{"formula": "amorphous InGaZnO4 (cooled at 270 K/ps)", "case": "O atom (bonded to 2 Ga and 1 Zn; 2.64 Å from the defect) at an O vacancy holding one H (charge +1; as H on metal; the missing O was bonded to 2 In and 1 Ga; nearest metals Ga at 1.5 Å, In at 2.2 Å, In at 2.7 Å, Ga at 3.5 Å and Ga at 3.6 Å)", "xc": "r2SCAN meta-GGA", "remark": "not checked against measurements; a learned potential made the glass; without the cell's charged background, about 0.2 eV higher per unit of positive charge; with the core hole its sign may differ", "initial-state ΔBE(O 1s) vs. the O mean in the defect-free film [eV]": -0.21, "O 1s binding energy shift in the initial-state approximation, relative to the same atom without the defect [eV]": -0.33}